Within DFT (PBEsol), Hf2GaN (P63/mmc) (+1.5% uniaxial strain along [1-100]) is found to have an energy relative to the unstrained cell of 2.642 meV/atom and a uniaxial stress, positive in tension of 3.730 GPa.